We ran r²SCAN on cubic NbBi12O20 (space group I23, no. 197) and found that its phonon free energy at 50 K is 47 meV atom⁻¹, its phonon free energy at 100 K is 43 meV atom⁻¹, its phonon free energy at 200 K is 26 meV atom⁻¹, its phonon free energy at 298 K is 0.0 meV atom⁻¹, its phonon free energy at 600 K is -120 meV atom⁻¹ and its phonon free energy at 1000 K is -336 meV atom⁻¹.

We ran r2SCAN+rVV10 on orthorhombic Y2Te2S (space group Ibam, no. 72) and found that its phonon free energy at 50 K is 25 meV atom⁻¹, its phonon free energy at 100 K is 19 meV atom⁻¹, its phonon free energy at 200 K is -5 meV atom⁻¹, its phonon free energy at 298 K is -41 meV atom⁻¹, its phonon free energy at 600 K is -193 meV atom⁻¹ and its phonon free energy at 1000 K is -455 meV atom⁻¹.